Calculated properties

GeO$_{2}$ in the amorphous state, one He atom / transition-state theory on rev-vdW-DF2 on r2SCAN+rVV10 geometries (remark: not checked against measurements; a learned potential made the glass; uncertain by an order of magnitude or more; a real film may be far more permeable) / median log10 gas permeability over 5 cells (mol·m⁻¹·s⁻¹·Pa⁻¹, dilute limit, 25 °C) -17.3 / median log10 gas permeability over 5 cells (mol·m⁻¹·s⁻¹·Pa⁻¹, dilute limit, 200 °C) -15.7 / median log10 gas permeability over 5 cells (mol·m⁻¹·s⁻¹·Pa⁻¹, dilute limit, 400 °C) -14.9